Computed values

According to PBEsol, Sr2RuGa in R3m (+1.5% biaxial strain in the (0001) plane) has a calculated band gap of 0.0 eV.

According to HSE06, CuPt2B in P-3m1 has a calculated band gap of 0.0 eV.

At the HSE06 level, VZr3O in Pm-3m shows a calculated band gap of 0.0 eV.

According to HSE12s, Pt2ZrMgSr in I-4m2 has a calculated band gap of 0.0 eV.